HfTi3P2 (space group I4mm), neutral P vacancy (next to 1 Hf and 8 Ti), 30-atom cell, from the pure elements
functional: HSE06
remark: doubtful: it includes the strain energy of another functional's geometry
formation energy: 5.33 eV

RhIr2Nb (space group P4/mmm)
functional: OFR2
density of states within about 0.4 eV of the Fermi level: 0.470 states/eV per atom

InNiPtHf(110) (space group F-43m), film thickness 6.8 Å
functional: r2SCAN
surface energy: 1.48 J/m2

Ni8Co3 (space group C2/m)
functional: HSEsol
magnetic moment: 1.11 μB/atom

NiPdSrSb2(100) (space group P4/nmm), film thickness 6.8 Å
functional: LDA
remark: doubtful: it includes the strain energy of another functional's geometry
surface energy: 1.07 J/m2

AlGa2N3 (space group Pm), neutral gallium vacancy defect (site 1 of 4), 48-atom cell, chemical potentials of the pure elements
functional: r2SCAN+D3(BJ)
remark: doubtful: it includes the strain energy of another functional's geometry
formation energy: 7.63 eV

Sr3CaO4 (space group Cmmm), S substituting for O (next to 2 Ca and 4 Sr), 1 in 16
functional: HSE06
calculated widest gap near the Fermi level: 4.527 eV
calculated gap between filled and empty levels: 4.527 eV

Pd3Se4 (space group R-3m), neutral selenium vacancy defect (site 2 of 2), 28-atom simulation cell
functional: HSE03
density of states within about 0.4 eV of the Fermi level: 0.282 states/eV per atom

Al4CoIr2La (space group R-3m), iridium-site ruthenium, 1 in every 8 substituted
functional: PET-OMat-S (machine-learned potential)
substitution energy: 0.92 eV

GaAgMg2Se4 (space group I-42m)
functional: r2SCAN
volume: 25.6 Å³/atom

Zn3ScMg(001) (space group Cmcm), film thickness 4.3 Å
functional: r2SCAN+rVV10
surface energy: 1.44 J/m2

GaS (space group Pnnm)
functional: r2SCAN
lattice constant a: 5.480 Å
lattice constant b: 9.132 Å
lattice constant c: 3.653 Å

pyroxene-type FeGeO3(001), film thickness 10.0 Å
functional: r2SCAN+rVV10
magnetic moment: 0.80 μB/atom

Ni4Pt3 (space group Immm)
functional: BEEF-vdW
remark: doubtful: it includes the strain energy of another functional's geometry
formation energy: -0.07 eV/atom

Cu3In (space group P63/mmc)
functional: PBEsol
density of states within about 0.4 eV of the Fermi level: 0.317 states/eV per atom

BiSbS3 (space group C2/m), free-standing 2D crystal, 2L
functional: N12-SX
calculated band gap: 1.88 eV

Ta2Ba3NaO9 (space group P-3m1), neutral barium vacancy defect (site 1 of 2), 30-atom simulation cell
functional: HSE06
remark: doubtful: a reported test of magnetic order or of stability may not show what is said of it
density of states within about 0.4 eV of the Fermi level: 0.434 states/eV per atom

Tl4SiS4 (space group Cc), thallium-site mercury (site 1 of 4), 1 in every 16 substituted
functional: r2SCAN
calculated widest gap near the Fermi level: 1.219 eV
calculated gap between filled and empty levels: 0.164 eV
experiment: undoped Tl4SiS4 (phase not stated): band gap 2.2 eV

Cu3SbSe4 (space group I-42m), antimony-site manganese, 1 in every 4 substituted
functional: PBEsol
density of states within about 0.4 eV of the Fermi level: 0.445 states/eV per atom
spin polarisation near the Fermi level: 7.60 %
net spin moment of the cell: 2.894 μB
largest spin moment on one atom: 3.311 μB

NiHfSi2 (space group P4/nmm), nickel-site platinum, 1 in every 8 substituted
functional: r2SCAN+rVV10
substitution energy: -0.03 eV

Ca2AgSi3 (space group Fmmm), As substituting for Si (site 2 of 2), 1 in 12
functional: HSE06
substitution energy: -0.28 eV

SnGeAs4Te8 (space group C2/m)
functional: rev-vdW-DF2
formation energy: -0.06 eV/atom

Ni7Co (space group Fm-3m), nickel-site palladium (next to 12 Ni), 1 in every 28 substituted
functional: r2SCAN
lattice constant a: 7.003 Å
mean distance from the doped site to its 12 nearest neighbours: 2.523 Å
change in volume per atom: 1.496 %

AlPd6Mo (space group P4/mmm), molybdenum-site tungsten, 1 in every 4 substituted
functional: PBEsol
density of states within about 0.4 eV of the Fermi level: 0.646 states/eV per atom
spin polarisation near the Fermi level: 14.58 %
net spin moment of the cell: 2.521 μB
largest spin moment on one atom: 0.651 μB